Calculated properties

Q: What does PBEsol on HSE06 geometries give for the (Ag_Zn–Al_Zn) defect complex in zinc oxide (charge +1, spin 1/2, about C1 symmetry, nucleus: Zn with 4 O at 1.96 to 1.98 Å, 3.15 Å from the atom with the most spin) (remark: the sign means little, as η is near 1)?
A: The ⁶⁷Zn electric quadrupole coupling e²qQ/h is -3.98 MHz.